{"compound": "Ge(001) surface with a 2×1 surface unit cell and H termination", "system": "reaction BCl3(g) + H* → BCl2* + HCl(g) (exchange with a surface group; the two bonds swap partners) at a surface Ge atom, periodic surface cell, 2.56 nm²", "method": "transition-state theory on RPBE//r²SCAN+rVV10", "remark": "not checked against measurements", "log10 of the rate of crossing the barrier in s⁻¹ (from the gas at 1 Torr, per free site, 300 °C)": -13.5, "log10 of the rate of crossing the barrier in s⁻¹ (from the gas at 1 Torr, per free site, 400 °C)": -11.2, "log10 of the rate of crossing the barrier in s⁻¹ (from the gas at 1 Torr, per free site, 500 °C)": -9.4}
{"compound": "heavily doped Si (Fd-3m) with B substituting for 0.463% of the host atoms (2.3×10²⁰ cm⁻³)", "system": "periodically doped with neutral impurities, r2SCAN cell parameters from before doping, excluding SOC", "method": "DFT (r2SCAN)", "remark": "not checked against measurements", "dopant scattering potential for holes (rms matrix element times cell volume, between states 0.39 Å⁻¹ apart and 0.12 eV from the band edge) [eV Å³]": 43}
{"compound": "bare Ru(0001) surface", "system": "reaction Hthd → thd* + H* (by O-H scission; Hthd = 2,2,6,6-tetramethyl-3,5-heptanedione (enol)), simulation cell cross-section 1.57 nm²", "method": "optB88-vdW//r²SCAN+rVV10", "remark": "not checked against measurements", "reaction energy (from the separated reactants to the adsorbed products, with the surface annealed) [eV]": -2.35}
{"compound": "Si(100)-(2×1), with one OH and one H on each dimer, and every OH on the same side of the row", "system": "recoil ejection of Si(OH) from the surface, single trajectory, recoil energy 8.674 eV, whole Si(OH) group kicked along the outward surface normal, 3 Si–Si bonds to the surface, group's Si atom 2.04 Å below the topmost atom, 1.18 nm² cell, 0 K", "method": "r²SCAN molecular dynamics", "rise of the Si(OH) (at 8.67 fs) [Å]": 0.520, "rise of the Si(OH) (at 19.17 fs) [Å]": 1.07, "rise of the Si(OH) (at 29.67 fs) [Å]": 1.52, "rise of the Si(OH) (at 43.17 fs) [Å]": 2.00, "rise of the Si(OH) (at 59.67 fs) [Å]": 2.51, "rise of the Si(OH) (at 79.17 fs) [Å]": 3.02}
{"compound": "gas-phase ion-pair formation e⁻ + Si(NMe2)(OMe)3 → Si(NMe2)(OMe)2⁺ + OCH3⁻ + e⁻", "method": "r²SCAN-D4//ωB97X-D3(BJ)", "remark": "not checked against measurements", "thermochemical threshold energy at 0 K [eV]": 9.26}
{"compound": "CH2CH* dissociation into C2H2* and H* on the Si-terminated C49-TiSi2(021) surface (a < c < b)", "method": "harmonic transition-state theory on r²SCAN+rVV10//rev-vdW-DF2", "remark": "the same calculation in rev-vdW-DF2 missed its lab check on barriers", "log10 of the forward rate constant in s⁻¹ (200 °C)": 6.2, "log10 of the forward rate constant in s⁻¹ (300 °C)": 7.4, "log10 of the forward rate constant in s⁻¹ (400 °C)": 8.2, "log10 of the backward rate constant in s⁻¹ (300 °C, per site at unit coverages)": 7.4}
{"compound": "gaseous CBrI", "system": "name: bromoiodomethylene", "method": "ωB97M-V//ωB97X-D3(BJ)", "ground-state spin multiplicity": 1}
{"compound": "bare Co(0001) surface", "system": "reaction Hf(NMe2)4 → C8H23HfN4* + H* (by C-H scission; Hf(NMe2)4 = tetrakis(dimethylamido)hafnium) at a full inhibitor layer of acetic acid (bound by AcOH → C2H3O2* + ½ H2; 6.8 per nm²), less one molecule per cell,, 1.47 nm² slab cell, gas phase at 10 Pa", "method": "transition-state theory on r²SCAN+rVV10", "remark": "not checked against measurements; an unconfirmed saddle; with estimated vibrations", "Arrhenius activation energy of the reaction from the adsorbed state (250 °C) [eV]": 1.32, "log10 of the prefactor of the reaction from the adsorbed state in s⁻¹ (250 °C)": 9.9, "log10 of the rate constant of the reaction from the adsorbed state in s⁻¹ (250 °C)": -2.8, "log10 of the reaction probability per collision (250 °C)": -17.1}
{"compound": "an isolated pair of neutral Rh and Ba atoms", "system": "lowest electronic state found, relative to the separate atoms", "method": "scalar-relativistic LDA", "remark": "not checked against measurements", "interaction energy (0.8 Å apart) [eV]": 670.2, "interaction energy (0.9 Å apart) [eV]": 420.6, "interaction energy (1 Å apart) [eV]": 260.3, "interaction energy (1.1 Å apart) [eV]": 159.5, "interaction energy (1.2 Å apart) [eV]": 97.00, "interaction energy (1.3 Å apart) [eV]": 58.16}
{"compound": "bare (100)-oriented ZrN surface", "system": "recoil ejection of N from the surface, outermost N atom with 5 N-Zr bonds to the surface, recoil along the outward surface normal, 0.84 nm² cell, 0 K", "method": "r²SCAN+rVV10 on r²SCAN geometries", "remark": "not checked against measurements", "frozen-atom removal energy (to take neutral N far away with every atom frozen) [eV]": 8.50}
{"compound": "gaseous AlMe(OiPr)", "system": "name: isopropoxo(methyl)aluminium", "method": "B2GP-PLYP-D3(BJ)//ωB97X-D3(BJ)", "remark": "not checked against measurements", "vertical ionization energy [eV]": 7.16, "adiabatic ionization energy [eV]": 6.20, "vertical electron affinity [eV]": 0.74, "adiabatic electron affinity [eV]": 1.05, "anion vertical detachment energy [eV]": 1.31}
{"compound": "amorphous In-Ga-Zn oxide (In:Ga:Zn = 1:1:4)", "system": "Zn atom (neighbours O at 1.91, 1.99 and 2.06 Å; H at 1.69 Å; nearest metal Zn at 2.89 Å; 1.69 Å from the defect) at an O vacancy holding one H (charge +1; as H on metal; the missing O was bonded to 1 In and 3 Zn; nearest metals Zn at 1.7 Å, Zn at 1.9 Å, In at 2.2 Å, Zn at 2.5 Å and Ga at 3.6 Å)", "method": "r²SCAN ΔSCF", "remark": "not checked against measurements; a learned potential made the glass; without the cell's charged background, about 0.2 eV higher per unit of positive charge", "core-level Zn 2p binding-energy shift (relative to its element's mean in the defect-free film) [eV]": 0.62}
{"compound": "amorphous In-Ga-Zn-O (In:Ga:Zn = 4:2:3)", "system": "O atom (bonded to 3 In; 3.04 Å from the defect) at an O vacancy (charge 0; the missing O was bonded to 1 In, 1 Ga and 1 Zn; nearest metals Ga at 1.5 Å, Zn at 1.6 Å, In at 2.1 Å, In at 3.2 Å and In at 3.4 Å)", "method": "HSE06 on r²SCAN geometries", "remark": "such values missed their lab check; a learned potential made the glass", "quadrupole coupling C_Q of ¹⁷O [MHz]": -3.81}
{"compound": "a free-standing (-101) film of 16 cation layers cut from monoclinic (P21/c) HfO2", "system": "bare", "method": "r²SCAN+rVV10", "remark": "this method missed its lab check", "change from the bulk in the spacing between cation layers 1 and 2 (counted from the surface, mean of both faces) [%]": -9.1, "change from the bulk in the spacing between cation layers 2 and 3 (counted from the surface, mean of both faces) [%]": -0.8, "change from the bulk in the spacing between cation layers 3 and 4 (counted from the surface, mean of both faces) [%]": 0.9, "change from the bulk in the spacing between cation layers 4 and 5 (counted from the surface, mean of both faces) [%]": -0.6, "change from the bulk in the spacing between cation layers 5 and 6 (counted from the surface, mean of both faces) [%]": -0.2, "change from the bulk in the spacing between cation layers 6 and 7 (counted from the surface, mean of both faces) [%]": 0.0}
{"compound": "Al7 Ga1 N8", "space_group": "Cm", "system": "C(i) defect, alloy with an ordered atomic arrangement", "method": "hybrid DFT (HSE06)", "distance from the C atom to its nearest neighbour, N (charge +4) [Å]": 1.37, "distance from the C atom to its nearest neighbour, N (charge +2) [Å]": 1.17, "distance from the C atom to its nearest neighbour, N (charge +1) [Å]": 1.23, "distance from the C atom to its nearest neighbour, N (charge 0) [Å]": 1.31, "distance from the C atom to its nearest neighbour, N (charge -1) [Å]": 1.40, "distance from the C atom to its nearest neighbour, N (charge -2) [Å]": 1.49}
{"compound": "gaseous CClI2", "system": "name: chlorodiiodomethyl radical", "method": "binary-encounter-Bethe (BEB) theory on Hartree-Fock orbitals with an ωB97M-V threshold", "remark": "not checked against measurements", "total electron-impact ionization cross section at 50 eV [Å²]": 14.6, "total electron-impact ionization cross section at 70 eV [Å²]": 14.7, "total electron-impact ionization cross section at 100 eV [Å²]": 13.7, "total electron-impact ionization cross section at 200 eV [Å²]": 10.2, "total electron-impact ionization cross section at 500 eV [Å²]": 5.67, "total electron-impact ionization cross section at 1000 eV [Å²]": 3.37}